Formula, Symmetry, System, Method, Remark, Result
C5H8Te3, C2/c, -, r2SCAN+D3(BJ), -, atomic volume 15.0 Å3/atom
Hf2Rh3, I4/mmm, -, DFT-PBEsol, -, enthalpy of formation -0.79 eV per atom
C3H3IO2, Cmce, at 1 GPa, r2SCAN+rVV10, -, theoretical lowest direct band-gap energy E_dir 2.703 eV
Cd2PbSiAs4, I-42m, -, PET-MAD-S 1.6 (machine-learned potential), without LO-TO splitting, highest phonon wavenumber at q = 0 (without LO–TO splitting) 381 cm^-1
AsS2, Pa-3, -, DFT (LDA), -, enthalpy of formation 0.05 eV per atom
GaAl2Sb3, P63mc, -, MS-B86bl, -, atomic volume 29.8 Å3/atom
AlCoRuMo, Pmmm, -, PBEsol+SOC, -, density of states within about 0.2 eV of the Fermi energy 0.629 states/eV per atom; largest atomic spin magnetic moment 1.187 μ_B; magnitude of the largest atomic orbital magnetic moment 0.042 μ_B
Au2InBi, P4/mmm, -1.5% uniaxial strain along [100], DFT-HSE06, "doubtful: the k-mesh, or the interpolation on it, may be too coarse", density of states within about 0.2 eV of the Fermi energy 0.431 states/eV per atom; mean magnitude of the group velocity on the Fermi surface 9.400 10⁵ m/s; strain energy per atom -1.310 meV per atom; tension-positive uniaxial stress 0.890 GPa